Simulation summary

compound, space group, case, lab value, theory, remark, result
rhombohedral LaAlO3, -, -, -, PET-OMat-S+D3(BJ) (machine-learned potential), without LO-TO splitting, highest Γ-point phonon frequency 753 cm⁻¹
ordered Ge0.5Si0.5O2, P321, -, -, SCAN, -, computed band gap 4.5 eV
Co2 Ga1 Re1, Fm-3m, -, -, MACE-MPA-0 (machine-learned potential), -, lowest q = 0 optical phonon frequency ν_opt (minus sign if imaginary) 109.0 cm⁻¹
Ba2ZrTiO6, P4mm, -, -, PBEsol, doubtful, hole eff. mass (directional harmonic avg.) 1.243 mₑ
ordered AlAs0.5P0.5, P-4m2, uniaxial [001] strain of -3%, -, PBE+D3(BJ), -, lowest q = 0 optical phonon frequency ν_opt (minus sign if imaginary) 113.2 cm⁻¹
Mo1 S1 Se3 Te2 W2, -, "freestanding sheet, both in-plane lattice constants changed by -1.5%", -, HSE06@PBE, -, computed band gap 1.9 eV
Co1 P1 Zr1, F-43m, -, -, r2SCAN, -, bulk modulus 179 GPa
Al1 B1 In4 N6, P3m1, -, -, PBE, doubtful: it includes the strain energy of another functional's geometry, formation energy per atom 0.0 eV atom⁻¹
Nb1 O6 Pb2 Ru1, P4/mmm, -, -, optB86b-vdW, -, electronic density of states near the Fermi level (within about 0.2 eV) 0.302 states/eV per atom; spin polarization P close to the Fermi level -42.58 %; maximum local spin moment 0.822 μB
In6AlAs4Sb3, Imm2, -, -, LDA, -, volume per atom 29 Å3/atom
S1 V1, Fm-3m, -, -, PBEsol, not the ground state, computed band gap 0.0 eV
N2 O1 Zr2, I4/mmm, -, -, PBE, -, "relative permittivity ε_r (electronic contribution, averaged over directions) 5.845; isotropically averaged refractive index n(λ → ∞) 2.418"
Ge1 O7 Si1 Y2, Cm, uniaxial [001] strain of +3%, -, PBE, -, strain energy E_s 4.273 meV per atom; applied uniaxial stress (σ > 0 for tension) 3.428 GPa
Li8HfO6, R-3, +2% biaxial strain in the (0001) plane, -, GLLB-SC, -, hole eff. mass (directional harmonic avg.) 1.401 mₑ
FePt2, I4/mmm, on the lattice of FeNi2, -, EAM (force field), without LO-TO splitting, highest Γ-point phonon frequency 337 cm⁻¹
Co1 Pd3 Pt4 Si8, Pm, -, -, PET-OMat-S (machine-learned potential), -, bulk modulus 163 GPa
As4 C1 Zr4, I4/mmm, -, -, RPBE, -, computed band gap 0.0 eV
Al1 K1 O4 Sn1, P31c, -, -, rSCAN, -, electron effective mass m* 0.47 mₑ
Cl2 Zn1, R-3m, -, -, LDA, -, ΔE (vs. Pna21 phase) 10.62 meV per atom
Hf1 S2 Se2 Sn1, -, "freestanding sheet, keeping the TiSnS2Se2 lattice", -, PBE, -, electronic density of states near the Fermi level (within about 0.2 eV) 0.177 states/eV per atom
rock-salt LaBi, -, -, -, MACE-MPA-0 (machine-learned potential), -, volume per atom 37 Å3/atom
ordered Mg0.5Zn0.5O, P3m1, "17% unlike-species pairs, P3m1 ordering", -, PBEsol, -, ρ 4.269 g cm⁻³; mean distance to the closest neighbouring atom 1.971 Å; lattice parameter a 3.261 Å; cell parameter along the c axis 15.42 Å
K1 Li1 Nb1 O6 Ta1, R3, -, -, SCAN, -, electron effective mass m* 1.24 mₑ
O2 Ti1, P3_221, biaxially strained by -0.8% in the (0001) plane, unstrained O2 Ti1 (phase not stated): band gap 3.2 eV (bulk), GFN1-xTB (tight binding), -, computed band gap 3.1 eV
Pt2 S1 Se2 Te1, Pm, -, -, PBE+D3(BJ), -, lattice parameter a 4.926 Å; lattice constant b 3.792 Å; cell parameter along the c axis 6.560 Å; ρ 9.592 g cm⁻³; mean distance to the closest neighbouring atom 2.491 Å; cell angle beta (conventional cell) 90.77 °
Mo2Se3Te, Imm2, -, -, PBE+D3(BJ), -, hole eff. mass (directional harmonic avg.) 1.141 mₑ
MgZnSSe, Pmm2, +1% uniaxial strain along [001], -, PBE, -, "lowest q = 0 optical phonon frequency ν_opt (minus sign if imaginary) 82.23 cm⁻¹; relative permittivity ε_r (electronic contribution, averaged over directions) 5.359"
C1 Ge1 Si1 Sn1, P3m1, -, -, r2SCAN, -, electronic density of states near the Fermi level (within about 0.2 eV) 0.036 states/eV per atom
Hf1 O6 Pb2 Zr1, P4/mmm, -, -, PBEsol, -, formation energy per atom -2.6 eV atom⁻¹
As1 Li2 N1 Pb1, P4/mmm, biaxially strained by -0.5% in the (001) plane, -, MACE-MPA-0 (machine-learned potential), -, strain energy E_s 0.403 meV per atom; average of the two in-plane principal stresses (tension taken as positive) -0.801 GPa
Nb1 O8 Ti2 V1, C2/m, -, -, LDA, -, net magnetization 0.2 Bohr magnetons per atom
Ge1 Sb2 Se2 Te2, -, freestanding sheet, -, HSE06@PBE, doubtful, ionization energy 6.1 eV